Computed values

one Si atom on free-standing monolayer h-BN with a four-atom hole (one N and its three neighbours) whose 6 rim atoms each carry one H, at the transition state for passing through by r2SCAN+rVV10 (remark: within the noise) → harmonic wave number of the guest with the sheet clamped, 3rd highest mode, imaginary as negative -93 cm^-1
lone F atom on free-standing graphene with a 90°-rotated C-C bond (Stone-Wales defect), at the penetration transition state by r2SCAN+rVV10 (remark: bonds of the sheet break open) → highest harmonic normal-mode frequency of the guest with all host atoms fixed 803 cm^-1, guest harmonic frequency ω (mode 2 in descending order, sheet held rigid) 508 cm^-1, harmonic wave number of the guest with the sheet clamped, 3rd highest mode, imaginary as negative -246 cm^-1